Calculated properties

Task: estimate the r2SCAN result for orthorhombic As$_{4}$O$_{4}$Se$_{3}$ in Amm2.
Answer: ρ$_{calc}$ 5.440 g/cc, nearest-neighbor distance averaged over all atoms 2.179 Å, length of lattice vector a 7.890 Å, b-axis lattice constant 3.466 Å, c lattice constant 13.41 Å and average distance from As to its 4 nearest neighbors 2.186 Å